DFT results

Compound; Case; Functional; Remark; Apparent activation barrier, referenced to the gas-phase reactant [eV]
Ir(CH2CHCH2)3* → Ir(CH2CHCH2)2* + CH2CHCH2* on Ir(111) with 3.1 CH2CHCH2/nm² preadsorbed; slab cell with a surface area of 1.61 nm²; rev-vdW-DF2; "this method missed its lab check on clean surfaces' barriers; any barrier to entering the layer is left out"; -0.42
the reaction CH3CH(CH3)OH* → CH3CH(CH2)OH* + H* on Ru(0001) precovered with 4.9 C2H5 per nm²; 1.02 nm² cell; optB88-vdW//rev-vdW-DF2; "the same calculation in rev-vdW-DF2 missed its lab check on clean surfaces' barriers; the layer has a lower arrangement that the search missed; the search may have missed a lower arrangement of the layer; any barrier to entering the layer is left out"; 0.27
reaction Rh(C2H4)2(acac)* → Rh(C2H4)2* + acac* on Rh(211) precovered with 1.7 acac per nm²; 1.78 nm² cell, acac: acetylacetonate; optB88-vdW//rev-vdW-DF2; "the same calculation in rev-vdW-DF2 missed its lab check on clean surfaces' barriers; a lower path may have been missed; any barrier to entering the layer is left out; DFT didn't follow the whole path"; -0.95
the reaction NH3* → NH2* + H* on Mo(110) precovered with 3.6 PF3 per nm²; 1.12 nm² cell; optB88-vdW//rev-vdW-DF2; "the same calculation in rev-vdW-DF2 missed its lab check on clean surfaces' barriers; any barrier to entering the layer is left out"; -0.55
the reaction AlCl3* → AlCl2* + Cl* on Al/Ni-terminated NiAl(110) precovered with 3.0 Me-amd per nm²; 1.64 nm² cell, Me-amd: N,N'-dimethylacetamidinate; optB88-vdW//rev-vdW-DF2; "the same calculation in rev-vdW-DF2 missed its lab check on clean surfaces' barriers; any barrier to entering the layer is left out"; -0.72
loss of SiH3 from adsorbed Si3H8, giving SiH3SiH2* and SiH3*, on Si-terminated NbSi2(10-12) already carrying 7.8 CH3 per nm²; slab cell with a surface area of 1.53 nm²; r²SCAN+rVV10//rev-vdW-DF2; "the same calculation in rev-vdW-DF2 missed its lab check on clean surfaces' barriers; the saddle has no imaginary mode on a rigid slab; the surface itself rearranges; the layer rearranges into a higher form than its reference, and a lower one may exist; may include a further rebuilding of the surface; further bonds break past the saddle"; 0.77